Computed values

crystal  case  method  remark  result
gas-phase reaction PMe3 + H2O → PMe2(OH) + CH4  -  r²SCAN-D4//PBE0-D3(BJ)  not checked against measurements; the barrier from the reactants' complex may be much higher  activation enthalpy at 298 K (one step, from separated reactants) 275.1 kJ/mol
gas-phase reaction GaMe2(OEt) → GaMe2(OH) + C2H4  -  CCSD(T)//PBE0-D3(BJ)  not checked against measurements  activation enthalpy at 298 K (one step) 264.5 kJ/mol
the gas-phase reaction HfCpCl3 + C6H5OH → Hf(OC6H5)Cl3 + CpH  second reactant: a molecular model of a phenolic hydroxyl; surface modeled: an oxidised carbon mask, or a resist  r²SCAN-D4//ωB97X-D3(BJ)  not checked against measurements  activation enthalpy at 298 K (from separated reactants, singlet path) 57.6 kJ/mol
gas-phase reaction BiH2(NHMe) → BiH3 + HN=CH2  -  ωB97M(2)//PBE0-D3(BJ)  not checked against measurements  activation enthalpy at 298 K (one step) 289.9 kJ/mol
the gas-phase protolysis MoF6 + H2O2 → Mo(OOH)F5 + HF  -  CCSD(T)//ωB97X-D3(BJ)  the same calculation in ωB97M-V missed its lab check on activation energies; its basis overbinds saddles with such heavy atoms, so the barrier is probably too low  activation enthalpy at 298 K (from separated reactants, singlet path) 50.7 kJ/mol
the gas-phase reaction AlMe2(OiPr) + H2O → AlMe2(OH) + iPrOH  -  CCSD(T)//PBE0-D3(BJ)  not checked against measurements; the saddle lies below the separated products; the reactants first form a complex; the barrier from the reactants' complex may be much higher  activation enthalpy at 298 K (one step, from separated reactants) -55.2 kJ/mol
ligand redistribution ZrCl4(g) + Si2H6(g) → ZrHCl3(g) + SiH3SiH2Cl(g)  -  PBE0-D3(BJ)//ωB97X-D3(BJ)  not checked against measurements; the saddle lies below the separated products  activation enthalpy at 298 K (from separated reactants, singlet path) 100.3 kJ/mol
gas-phase reaction GaH2(NiPr2) → GaH2(NHiPr) + propene  -  CCSD(T)//PBE0-D3(BJ)  not checked against measurements  activation enthalpy at 298 K (one step) 293.3 kJ/mol
gas-phase reaction MoOF4 + HOSiH2OSiH2OH → Mo(OSiH2OSiH2OH)(OH)F4  path: proton relay through the neighboring OH; second reactant: a molecular model of a pair of neighbouring silanols; surface modeled: silica  PBE0-D3(BJ)//ωB97X-D3(BJ)  not checked against measurements; the direct proton transfer may be lower  activation enthalpy at 298 K (from separated reactants, singlet path) 40.3 kJ/mol
the gas-phase reaction CH3CH(CH3)NHCCH → CH3CHCH2 + CHCNH2  -  RPBE//PBE0-D3(BJ)  the same calculation in ωB97M-V missed its lab check on main-group barriers  activation enthalpy at 298 K (one step) 225.9 kJ/mol
the gas-phase reaction Ni(Me-amd)2 → Ni(Me-amd)(CH3) + CH3NCNCH3  Me-amd: N,N'-dimethylacetamidinate  CCSD(T)//PBE0-D3(BJ)  the same calculation in ωB97M-V missed its lab check on main-group barriers; the saddle lies below the separated products; a bond opens before this saddle, over an unknown barrier; the products need a change of spin  activation enthalpy at 298 K (one step) 209.6 kJ/mol
gas-phase oxidative addition of SiH2Cl2 to RhCl(CO) to form Rh(SiH2Cl)Cl2(CO)  -  PBE0-D3(BJ)//ωB97X-D3(BJ)  the same calculation in ωB97M-V missed its lab check on activation energies  activation enthalpy at 298 K (from separated reactants, triplet path) 35.8 kJ/mol
gas-phase reaction Ni(acac)2 + HF → NiF(acac) + Hacac  acac: acetylacetonato  r²SCAN-D4//PBE0-D3(BJ)  not checked against measurements; the saddle lies below the separated products; a ground state's spin is unsure; the program warned about an electronic state; the products need a change of spin; the barrier from the reactants' complex may be much higher  activation enthalpy at 298 K (one step, from separated reactants) 39.2 kJ/mol
the gas-phase reaction Zr(NHtBu)4 → Zr(NH2)(NHtBu)3 + Me2C=CH2  -  ωB97M-V//PBE0-D3(BJ)  not checked against measurements  activation enthalpy at 298 K (one step) 279.9 kJ/mol; Gibbs energy of activation at 298 K and 1 bar (one step) 280 kJ/mol; Gibbs energy of activation at 500 K and 1 bar (one step) 279 kJ/mol; Gibbs energy of activation at 700 K and 1 bar (one step) 279 kJ/mol
the gas-phase reaction MoOF4 + Si(NH2)4 → Mo(OSi(NH2)3)(NH2)F4  second reactant: a molecular model of an amino group; surface modeled: silicon nitride  PBE0-D3(BJ)//ωB97X-D3(BJ) (ωB97X-V for some structures)  not checked against measurements; part of the path wasn't followed, so the barrier may be higher  activation enthalpy at 298 K (from separated reactants, singlet path) 60.0 kJ/mol
the gas-phase ligand exchange Mo(N(CH3)2)4 + SiH2Cl2 → Mo(N(CH3)2)3Cl + SiH2ClN(CH3)2  -  ωB97M-V//ωB97X-D3(BJ)  not checked against measurements  activation enthalpy at 298 K (from separated reactants, singlet path) 18.5 kJ/mol
metathesis reaction Al(CH3)2Cl(g) + SiH3N(CH3)2(g) → Al(N(CH3)2)(CH3)Cl(g) + SiH3CH3(g)  -  ωB97M-V//ωB97X-D3(BJ)  not checked against measurements  activation enthalpy at 298 K (from separated reactants, singlet path) 2.5 kJ/mol
gas-phase reaction AsH2(NEtMe) → AsH + HNEtMe  -  ωB97M-V//PBE0-D3(BJ)  not checked against measurements; the products need a change of spin  activation enthalpy at 298 K (one step) 175.7 kJ/mol; Gibbs energy of activation at 298 K and 1 bar (one step) 176 kJ/mol; Gibbs energy of activation at 500 K and 1 bar (one step) 176 kJ/mol; Gibbs energy of activation at 700 K and 1 bar (one step) 177 kJ/mol
the gas-phase reaction cyclo[C(CH3)CH2CH2CH2CH2CH] → cyclo[C(CH3)CHCH2CH2CHCH] + H2  -  RPBE//PBE0-D3(BJ)  the same calculation in ωB97M-V missed its lab check on main-group barriers  activation enthalpy at 298 K (one step) 228.0 kJ/mol
gas-phase reaction Si(CH3)3(OCH3) + cyclo[OSiH2OSiH2OSiH2OSiH2] → Si(CH3)3(OSiH2OSiH2OSiH2OSiH2OCH3)  second reactant: a molecular model of a siloxane ring of four Si; surface modeled: silica  PW6B95-D3(BJ)//ωB97X-D3(BJ)  not checked against measurements  activation enthalpy at 298 K (from separated reactants, singlet path) 90.5 kJ/mol
gas-phase abstraction Ru(PhEt)(chd) + H → Ru(cyclo[C(CHCH3)CHCHCHCHCH])(chd) + H2  PhEt: ethylbenzene, chd: 1,3-cyclohexadiene  r²SCAN-D4//ωB97X-D3(BJ)  the same calculation in ωB97M-V missed its lab check on activation energies  activation enthalpy at 298 K (from separated reactants, doublet path) -6.3 kJ/mol
MoO2Cl2 + Si2H6 → MoO(SiH3O)(SiH3)Cl2 (addition, gas phase)  -  PBE0-D3(BJ)//ωB97X-D3(BJ)  not checked against measurements  activation enthalpy at 298 K (from separated reactants, singlet path) 117.0 kJ/mol
gas-phase reaction Hf(NMe2)3(NEt2) → HfH(NMe2)3 + EtN=CHMe  -  ωB97M-V//PBE0-D3(BJ)  not checked against measurements; the saddle lies below the separated products  activation enthalpy at 298 K (one step) 153.5 kJ/mol; Gibbs energy of activation at 298 K and 1 bar (one step) 158 kJ/mol; Gibbs energy of activation at 500 K and 1 bar (one step) 160 kJ/mol; Gibbs energy of activation at 700 K and 1 bar (one step) 161 kJ/mol
gas-phase reaction ScBr3 + H2O → ScBr2(OH) + HBr  -  ωB97M-V//PBE0-D3(BJ)  not checked against measurements; the saddle lies below the separated products; the reactants first form a complex; the barrier from the reactants' complex may be much higher  activation enthalpy at 298 K (one step, from separated reactants) -26.6 kJ/mol; Gibbs energy of activation at 298 K and 1 bar (one step, from separated reactants) 10 kJ/mol; Gibbs energy of activation at 500 K and 1 bar (one step, from separated reactants) 35 kJ/mol; Gibbs energy of activation at 700 K and 1 bar (one step, from separated reactants) 60 kJ/mol